1. Hg₂AsCl₂ (C2/m), neutral Asᵢ center, 40-atom cell, from the pure elements: DFT-HSE06 (remark: doubtful: it includes the strain energy of another functional's geometry) E_f 2.17 eV
2. In₅AlN₆ (P3m1), neutral Al_In center (site 2 of 5), 36-atom cell, from the pure elements: SevenNet-l3i5 (machine-learned potential) E_f -2.79 eV
3. W2MoReS8 (Imm2), neutral Re-on-W antisite, 24-atom cell, from the pure elements: DFT-HSE06 (remark: doubtful: it includes the strain energy of another functional's geometry) E_f 1.72 eV
4. ScCo₄Al₈ (I4/mmm), neutral V_Co center, 26-atom cell, from the pure elements: r2SCAN+rVV10 E_f 1.60 eV
5. La₅Pd₅Zn₂ (C2/m), neutral V_La center (10-fold site), 36-atom cell, from the pure elements: vdW-DF (remark: doubtful: it includes the strain energy of another functional's geometry) E_f 1.72 eV
6. ordered PtS₀.₂Se₁.₈ (P3m1), neutral Seᵢ center, 45-atom cell, from the pure elements: r2SCAN+D3(BJ) (remark: doubtful: the cell, or its vacuum, may be too small for this result) E_f 1.71 eV
7. Ti₂AlC (R-3m), neutral Al_Ti center, 28-atom cell, from the pure elements: r2SCAN+rVV10 E_f 1.75 eV
8. La2AgCu3As4 (P-4m2), neutral As vacancy (site 1 of 3), 30-atom cell, from the pure elements: r2SCAN+D3(BJ)-ATM (remark: doubtful: it includes the strain energy of another functional's geometry) E_f 0.74 eV
9. HfPd9Bi2 (P4/mmm), neutral Bi-on-Pd antisite (site 1 of 4), 24-atom cell, from the pure elements: rMS-RPBEl (remark: doubtful: it includes the strain energy of another functional's geometry) E_f 3.10 eV
10. In₄Ga₂PAs₅ (C2), neutral V_Ga center, 36-atom cell, from the pure elements: DFT-PBEsol (remark: doubtful) E_f 3.22 eV
11. BaMnAs₂O₈ (C2/m), neutral V_As center, 36-atom cell, from the pure elements: DFT-HSE06 (remark: not the ground state; doubtful) E_f 8.33 eV
12. ordered Zr₀.₅Ti₀.₅Zn₂ (F-43m), neutral V_Zn center, 24-atom cell, from the pure elements: r2SCAN+D3(BJ) E_f 1.97 eV
13. Ag₂CuSnS₄ (I-4), neutral Oᵢ center, 32-atom cell, from the pure elements: MACE-MPA-0 (machine-learned potential) E_f -0.73 eV
14. HfFeRhIn (F-43m), neutral Hf_Fe center, 32-atom cell, from the pure elements: PET-OMat-S (machine-learned potential) E_f 1.38 eV
15. ordered ZnS₀.₁Te₀.₉ (P1), neutral V_Te center (site 6 of 9), 40-atom cell, from the pure elements: DFT-r2SCAN E_f 3.25 eV
16. Na₂YInI₆ (R3), neutral V_Na center (site 2 of 2), 30-atom cell, from the pure elements: MACE-MPA-0 (machine-learned potential) E_f 2.10 eV